tetragonal Mg2ZnF6 in P42/mnm, (110) face by DFT-r2SCAN → adsorption energy of CO by the try's functional -0.51 eV
trigonal yttrium fluoride in P-3c1, (0001) face by DFT-r2SCAN → adsorption energy of CO by the try's functional -0.32 eV, length of the adsorbed CO's bond 1.123 Å
Ac2MgHfTe6 in P21/c, (11-2) surface, slab: large by r2SCAN+rVV10 → adsorption energy of CO by the try's functional -1.02 eV
rhombohedral LiSc6RuI12 in R-3, (11-20) face by r2SCAN+rVV10 → adsorption energy of CO by the try's functional -0.72 eV, length of the adsorbed CO's bond 1.126 Å